{"compound": "HfO2", "space_group": "Pca21", "system": "La on Hf's site, charge +1, spin 1, about C1 symmetry, nucleus: Hf with 7 O at 2.02 to 2.30 Å, 5.13 Å from the atom with the most spin, mean of 2 alike", "method": "r2SCAN on HSE06 geometries", "remark": "a lower, rearranged state exists; the defect's images may have set the spin's place; the electron may be partly the host's own; the isotropic part lacks core polarization", "¹⁷⁷Hf isotropic hyperfine parameter a_iso [MHz]": -10.6, "dipolar ¹⁷⁷Hf hyperfine coupling constant T (A∥ = a_iso + 2T) [MHz]": -0.46}
{"compound": "HZO", "space_group": "Pc, No. 7", "system": "Ti_Hf-C_O pair, polar orthorhombic phase, Hf and Zr in alternate (001) planes, charge -1, spin 1/2, on the O site with 2 Hf and 1 Zr at a mean 2.11 Å, about C1 symmetry, nucleus: Hf with 6 O at 2.04 to 2.27 Å and 1 C at 2.25 Å, 2.25 Å from the atom with the most spin", "method": "r2SCAN on HSE06 geometries", "remark": "hardly checked against measurements for such a metal; this charge is never the stable one; the isotropic part lacks core polarization", "¹⁷⁷Hf isotropic hyperfine parameter a_iso [MHz]": -10.6, "dipolar ¹⁷⁷Hf hyperfine coupling constant T (A∥ = a_iso + 2T) [MHz]": 0.73}